Computed values

With DFT (PBE), we obtain for the (11-20) surface of Si2CGe (space group P3m1) (3.5 Å film) a surface energy of 0.62 J/m2.
With DFT (PBE), we obtain for the (1 0 0) surface of Cu2SrO3 (space group Cmmm, no. 65) (8.0 Å film) a surface energy of 0.72 J/m2.
With DFT (PBEsol), we obtain for the (11-20) surface of GaAl4As4Sb (space group R3m) (6.1 Å film) a surface energy of 0.76 J/m2.
With DFT (PBE), we obtain for the (0 0 1) surface of rocksalt InN (space group Fm-3m, no. 225) (9.3 Å film) (remark: doubtful: it includes the strain energy of another functional's geometry) a surface energy of 0.69 J/m2.
Calculations on the (010) surface of MgZn3O4 (space group Cm) (8.1 Å film) with RPBE (remark: doubtful: it includes the strain energy of another functional's geometry) yield a surface energy of 1.13 J/m2.
With PET-MAD-S 1.6 (machine-learned potential), we obtain for the (0 1 0) surface of orthorhombic NiGe (space group Pnma, no. 62) (7.0 Å film) a surface energy of 1.58 J/m2.
Calculations on the (001) surface of ullmannite-type PdSbS (space group P213) (12.5 Å film) with DFT (PBEsol) (remark: doubtful: it includes the strain energy of another functional's geometry) yield a surface energy of 0.67 J/m2.
With DFT (PBEsol), we obtain for the (0 1 0) surface of Al2GaInSb4 (space group Cm, no. 8) (6.6 Å film) a surface energy of 0.57 J/m2.
With DFT (PBE), we obtain for the (10-11) surface of MoNi6Si6 (space group P6/mmm, no. 191) (11.0 Å film) a surface energy of 1.76 J/m2.
Calculations on the (001) surface of PdSb2 (space group C2/c) (9.0 Å film) with DFT-LDA (remark: doubtful: it includes the strain energy of another functional's geometry) yield a surface energy of 0.95 J/m2.
Calculations on the (001) surface of MgSiO3 (space group Pnma) (4.8 Å film) with rigid-ion Morse (force field) yield a surface energy of 1.77 J/m2.
With EAM (force field), we obtain for the (11-20) surface of CoAgCu2 (space group P-6m2) (6.5 Å film) a surface energy of 1.44 J/m2.
With DFT (PBEsol), we obtain for the (0 0 1) surface of FeLiO2 (space group I41/amd, no. 141) (4.1 Å film) a surface energy of 0.69 J/m2.
Calculations on the (1 0 0) surface of Mn2CaGe2 (space group I4/mmm, no. 139) (7.9 Å film) with DFT (PBE) (remark: doubtful: it includes the strain energy of another functional's geometry) yield a surface energy of 1.51 J/m2.
Calculations on the (11-20) surface of rhombohedral Al4C3 (space group R-3m) (8.3 Å film) with PET-OMAD-S (machine-learned potential) yield a surface energy of 1.99 J/m2.
Calculations on the (11-20) surface of AlAg (space group P-6m2, no. 187) (4.5 Å film) with PET-MAD-S 1.6 (machine-learned potential) yield a surface energy of 1.13 J/m2.
Calculations on the (100) surface of CeZnSbO (space group P4/nmm) (8.2 Å film) with PET-OMat-S (machine-learned potential) yield a surface energy of 0.53 J/m2.
With MACE-MPA-0 (machine-learned potential), we obtain for the (11-20) surface of GaBP2 (space group R3m, no. 160) (7.0 Å film) a surface energy of 0.43 J/m2.
With r2SCAN meta-GGA, we obtain for the (0 0 1) surface of PdHfSi (space group Pnma, no. 62) (11.3 Å film) a surface energy of 2.54 J/m2.
With DFT (PBEsol), we obtain for the (10-10) surface of hexagonal BiNa3 (space group P63/mmc, no. 194) (14.0 Å film) a surface energy of 0.63 J/m2.
With MACE-MPA-0 (machine-learned potential), we obtain for the (001) surface of AuCuSn2 (space group Pnnm) (4.4 Å film) a surface energy of 0.60 J/m2.
Calculations on the (11-20) surface of Zn2BeSSe2 (space group P3m1, no. 156) (3.8 Å film) with DFT (PBEsol) yield a surface energy of 0.28 J/m2.
Calculations on the (0 1 0) surface of MoHfSi (space group Pnma, no. 62) (6.9 Å film) with PET-OMat-S (machine-learned potential) yield a surface energy of 2.56 J/m2.
Calculations on the (0 0 1) surface of rocksalt BiY (space group Fm-3m, no. 225) (12.5 Å film) with PET-OMat-S (machine-learned potential) yield a surface energy of 0.47 J/m2.
Calculations on the (10-10) surface of Nb2TaC3 (space group P-3m1, no. 164) (8.2 Å film) with PET-OMat-S (machine-learned potential) yield a surface energy of 2.89 J/m2.
Calculations on the (0 0 1) surface of Pb3S2Se (space group Immm, no. 71) (12.7 Å film) with MACE-MPA-0 (machine-learned potential) yield a surface energy of 0.24 J/m2.
With r2SCAN meta-GGA, we obtain for the (1 1 0) surface of CaF2-type NiSi2 (5.8 Å film) a surface energy of 1.42 J/m2.
With PET-OMat-S (machine-learned potential), we obtain for the (11-20) surface of NiCoFe (space group P3m1, no. 156) (8.0 Å film) a surface energy of 2.20 J/m2.
Calculations on the (11-20) surface of InAlGaP3 (space group P3m1, no. 156) (9.9 Å film) with DFT (PBEsol) yield a surface energy of 0.79 J/m2.
With DFT (PBEsol), we obtain for the (100) surface of Mn2SiGe (space group P21) (4.6 Å film) a surface energy of 1.87 J/m2.
With DFT (PBE), we obtain for the (1 0 0) surface of white tin (Sn) (14.8 Å film) a surface energy of 0.40 J/m2. Experiment gives Sn (I41/amd) a mean surface energy of 0.685 J/m² (solid-vapour, at the melting point).
Calculations on the (100) surface of CaIn (space group I4/mmm) (3.6 Å film) with DFT (PBEsol) yield a surface energy of 0.97 J/m2.